First-principles data

r2SCAN+rVV10 predicts that K2ZnGeS4 (P42/nnm) has a magnetic moment per atom of 0.00 μB/atom. GGA-PBEsol gives half-Heusler LiMgSb a strongest IR peak position of 218 cm-1, an integrated molar absorption coefficient of the strongest IR line of 849 km/mol per formula unit, a total integrated infrared absorption intensity per unit volume of 13.87 km/mol per Å³, a relative contribution of the strongest band to the total infrared intensity of 85 % and a highest zone-centre vibrational wavenumber excluding the longitudinal-optical (LO) shift of 276 cm-1. GGA-PBEsol gives Sc2InTi2N3 (P3m1) a theoretical density of 5.64 g/cm³ and an electronic density of states at the Fermi level N(E$_{F}$) of 0.54 per eV per atom. r2SCAN, static, by perturbation theory gives Y(CO$_{3}$)(OH) (Fdd2) a powder-averaged static SHG coefficient of 3.04 pm/V and a largest static nonlinear optical coefficient d for parallel polarisations of 4.79 pm/V.